First-principles data

formula, space group, system, theory, remark, result
Nb₄Al₃, I4/mmm, +3% equibiaxial strain in (001), DFT (PBEsol), -, "near-Fermi-level density of states (DOS, window half-width ≈ 0.2 eV) 0.951 states/eV per atom; strain-induced change in total energy 23.23 meV/atom; mean in-plane stress (negative in compression) 7.385 GPa"
Mg₂La₂Sb₂C, I4/mmm, -, DFT (r2SCAN), -, "near-Fermi-level density of states (DOS, window half-width ≈ 0.2 eV) 0.126 states/eV per atom; Voigt–Reuss–Hill shear modulus 38.53 GPa; isotropic Young's modulus in the Voigt–Reuss–Hill (VRH) scheme 94.61 GPa; elastic stiffness constant C11 117.2 GPa; elastic stiffness constant C12 57.11 GPa; elastic stiffness constant C13 20.42 GPa"
Sc4Sb2PSe, P4/mmm, on the lattice of Sc4As2PSe, LDA (VWN), -, "near-Fermi-level density of states (DOS, window half-width ≈ 0.2 eV) 0.259 states/eV per atom"
Ti₂TaV₃C₄, P3̄m1, pressurized to 4 GPa, mBEEF, -, "near-Fermi-level density of states (DOS, window half-width ≈ 0.2 eV) 0.452 states/eV per atom; spin polarization around the Fermi energy 20.17 %; maximum site-projected spin moment 1.090 μB"
Co2Ag2Ru, I4mm, -, DFT (r2SCAN), doubtful: it relaxed to a cell whose proportions differ from the given one's by over 8%, "near-Fermi-level density of states (DOS, window half-width ≈ 0.2 eV) 0.567 states/eV per atom; spin polarization around the Fermi energy -43.91 %; maximum site-projected spin moment 2.164 μB"
BaMgAg2Au3, C2, -, DFT (r2SCAN), -, "near-Fermi-level density of states (DOS, window half-width ≈ 0.2 eV) 0.310 states/eV per atom; Voigt–Reuss–Hill shear modulus 24.09 GPa; isotropic Young's modulus in the Voigt–Reuss–Hill (VRH) scheme 65.20 GPa; isotropic Poisson ratio (VRH) 0.353; longitudinal sound velocity v_l (polycrystalline) 3.144 km/s; aggregate shear-wave velocity V_S 1.498 km/s"
Pt₂Ag₃, I4/mmm, -, PBEsol+SOC, -, "near-Fermi-level density of states (DOS, window half-width ≈ 0.2 eV) 0.533 states/eV per atom"
Na2CuSbS4, Amm2, -1.5% biaxial strain in the (001) plane, DFT (r2SCAN), doubtful, "near-Fermi-level density of states (DOS, window half-width ≈ 0.2 eV) 0.607 states/eV per atom; strain-induced change in total energy 1.728 meV/atom"
ScHf₄Fe₅, P4/mmm, cell parameters taken from ScTa₄Fe₅, MS-B86bl, -, "near-Fermi-level density of states (DOS, window half-width ≈ 0.2 eV) 0.239 states/eV per atom"
SbGaSe₂Te, R3m, pressurized to 8 GPa, DFT-LDA, -, "near-Fermi-level density of states (DOS, window half-width ≈ 0.2 eV) 0.282 states/eV per atom"
Mo₂As₃, C2/m, -, DFT (r2SCAN), -, "near-Fermi-level density of states (DOS, window half-width ≈ 0.2 eV) 0.378 states/eV per atom"
BaCa2Zn2MgCd, R3m, -, DFT (r2SCAN), -, "near-Fermi-level density of states (DOS, window half-width ≈ 0.2 eV) 0.825 states/eV per atom; Voigt–Reuss–Hill shear modulus 10.07 GPa; isotropic Young's modulus in the Voigt–Reuss–Hill (VRH) scheme 26.56 GPa; elastic stiffness constant C11 51.66 GPa; elastic stiffness constant C12 21.73 GPa; elastic stiffness constant C13 17.85 GPa"
LuNi₂ Laves phase, Fd3̄m, -, LDA (VWN), -, "near-Fermi-level density of states (DOS, window half-width ≈ 0.2 eV) 0.605 states/eV per atom"
Mg₄AgAl₃, P4/mmm, -, hybrid DFT (HSE06), -, "near-Fermi-level density of states (DOS, window half-width ≈ 0.2 eV) 0.293 states/eV per atom; elastic stiffness constant C13 37.29 GPa; elastic stiffness constant C33 104.4 GPa; elastic stiffness constant C44 31.63 GPa; isotropic Poisson ratio (VRH) 0.290; longitudinal sound velocity v_l (polycrystalline) 5.526 km/s"
C15 ZrCo₂, Fd3̄m, -, DFT-LDA, -, "near-Fermi-level density of states (DOS, window half-width ≈ 0.2 eV) 1.190 states/eV per atom"
CuSF, C2/m, -, DFT (r2SCAN), -, "near-Fermi-level density of states (DOS, window half-width ≈ 0.2 eV) 0.438 states/eV per atom"
Sc₅Sb₄Te, I4/m, -, DFT (r2SCAN), -, "near-Fermi-level density of states (DOS, window half-width ≈ 0.2 eV) 0.265 states/eV per atom; Voigt–Reuss–Hill shear modulus 43.08 GPa; isotropic Young's modulus in the Voigt–Reuss–Hill (VRH) scheme 107.2 GPa; elastic stiffness constant C11 147.9 GPa; elastic stiffness constant C12 38.07 GPa; elastic stiffness constant C13 23.65 GPa"
Ta₂Ag, Fmmm, -, DFT (PBEsol), -, "near-Fermi-level density of states (DOS, window half-width ≈ 0.2 eV) 0.671 states/eV per atom; avg. Fermi velocity v_F 4.559 10⁵ m/s"
Co₄Al₂Si₃Ge, Cm, pressurized to 5 GPa, DFT (PBEsol), -, "near-Fermi-level density of states (DOS, window half-width ≈ 0.2 eV) 0.292 states/eV per atom"
Sr₂ScRuO₆, P4/mmm, -, optB86b-vdW+SOC, -, "near-Fermi-level density of states (DOS, window half-width ≈ 0.2 eV) 0.679 states/eV per atom"
CoPt₂Pd₃, R32, -, hybrid DFT (HSE06), -, "near-Fermi-level density of states (DOS, window half-width ≈ 0.2 eV) 0.646 states/eV per atom; spin polarization around the Fermi energy -69.97 %; maximum site-projected spin moment 2.529 μB"
ErAgTe₂, P4̄2₁m, pressurized to 2 GPa, DFT (PBEsol), doubtful, "near-Fermi-level density of states (DOS, window half-width ≈ 0.2 eV) 1.641 states/eV per atom"
Au₂InBi₂, P2₁/m, -, WC, doubtful, "near-Fermi-level density of states (DOS, window half-width ≈ 0.2 eV) 0.347 states/eV per atom"
Nb₄Au, Fmmm, "ε_[001] = +2.4%, uniaxial", DFT (PBEsol), -, "near-Fermi-level density of states (DOS, window half-width ≈ 0.2 eV) 0.845 states/eV per atom; strain-induced change in total energy 5.116 meV/atom; applied uniaxial stress (σ > 0 for tension) 4.376 GPa"